* monoclinic Al₈Mo₃ [C2/m], interstitial carbon atom next to the aluminum vacancy, Al(4i) vacancy, first neighbor Al at 2.68 Å, β = 101°: PBEsol + defect scattering theory (remark: not checked against measurements; only the initial slope, as a whole at.% may add far less; may not be converged with the cell's size) direction-averaged residual resistivity per atomic percent in the dilute limit 6310 μΩ cm per at.%